Computed values

[rev-vdW-DF2] CuSnO2 (P4mm), nanosheet, 1 monolayer: average nearest-neighbour interatomic distance = 2.019 angstrom, geometric thickness (center to center of the outermost atoms) = 1.572 angstrom, lattice constant a = 3.810 angstrom
[DFT (PBEsol)] LaO (Fm-3m), (110) surface, 9.0 Å film: average nearest-neighbour interatomic distance = 2.457 angstrom, film thickness (nucleus to nucleus) = 7.176 angstrom, shortest interatomic contact = 2.381 angstrom
[r2SCAN meta-GGA] Ni3Sn4(001) slab (C2/m), thickness t = 10.0 Å: average nearest-neighbour interatomic distance = 2.543 angstrom, film thickness (nucleus to nucleus) = 8.122 angstrom, shortest interatomic contact = 2.462 angstrom
[r2SCAN meta-GGA] CdZnSe2 (R3m), (11-20) surface, 8.3 Å film: average nearest-neighbour interatomic distance = 2.464 angstrom, film thickness (nucleus to nucleus) = 6.985 angstrom, shortest interatomic contact = 2.389 angstrom